DFT results

At the AM05 level, W$_3$Ta$_5$ (Im-3m) shows a calculated band gap E$_g$ of 0.00 eV.
At the GW (G0W0@PBE) level, ordered Hf$_{0.5}$Ti$_{0.5}$O$_2$ (P-4m2) shows a calculated band gap E$_g$ of 3.92 eV. Experimentally, Hf0.5Ti0.5O2 (orthorhombic, Pbcn) has an optical gap of 3.42 eV (film, annealed, indirect allowed transition, XPS Hf:Ti 0.38:0.62, optical absorption).